formula; system; theory; remark; thermodynamic energy threshold E_thr at 0 K [eV]
O⁻ formation from gaseous IrOCl4 by electron-induced ion-pair dissociation, leaving IrCl4⁺; -; CCSD(T)//ωB97X-D3(BJ); "not checked against measurements; some of this molecule's thresholds have a large triples correction"; 11.10
gas-phase DEA reaction C6F14 + e⁻ → CF3CF2CF2CF2CF2CF2⁻ + F; parent molecule: perfluorohexane; ωB97M-V//ωB97X-D3(BJ); not checked against measurements; 3.13